First-principles data

Q: What does rev-vdW-DF2 give for the reaction Ni(tmeda)Cl2(g) + 3 SiH3N(CH3)2(g) → NiSi2(s) + tmeda(g) + 3 HN(CH3)2(g) + SiCl2(g) + 3 H2(g) (tmeda: tetramethylethylenediamine) (remark: this method missed its lab check, putting depositions too far uphill)?
A: The ZPE-uncorrected reaction energy (electronic energies only) is -0.18 eV, the ΔG at 200 °C with each gas at 1 bar is -2.76 eV, the ΔG at 300 °C with each gas at 1 bar is -3.28 eV and the ΔG at 400 °C with each gas at 1 bar is -3.79 eV.

Q: What does rev-vdW-DF2 give for the reaction Mo((CH3)3CN)2(N(CH3)2)2(g) + 9 CH3CH2OH(g) → Mo(s) + 9 CH3CHO(g) + 2 N2(g) + 12 CH4(g) (remark: this method missed its lab check, putting depositions too far uphill)?
A: The ZPE-uncorrected reaction energy (electronic energies only) is 0.79 eV, the ΔG at 200 °C with each gas at 1 bar is -9.91 eV, the ΔG at 300 °C with each gas at 1 bar is -11.79 eV and the ΔG at 400 °C with each gas at 1 bar is -13.66 eV.